Computed values

crystal & space group & system & functional & result \\
\hline
Sc2PBr3 & P4/mmm & neutral Br vacancy (4-fold site), 24-atom cell, from the pure elements & MACE-MPA-0 (machine-learned potential) & E$_{form}$ 2.93 eV \\
(111)-oriented vacancy-ordered double perovskite rubidium hexachlorostannate surface & - & 11.7 Å film & r2SCAN meta-GGA & VBM depth below vacuum 7.23 eV \\